Calculated properties

TiCrNiS4 (Cm); r2SCANh; net magnetization: 0.00 μB/atom
ZnLaSbO (P4/nmm); DFT (r2SCAN); compression modulus: 66 GPa
Ca5Si2N6 (C2/c); DFT (r2SCAN); E_form: -1.35 eV/atom
Bi5LaO9 (Cm); r2SCAN+rVV10; mean atomic volume: 16.5 A^3/atom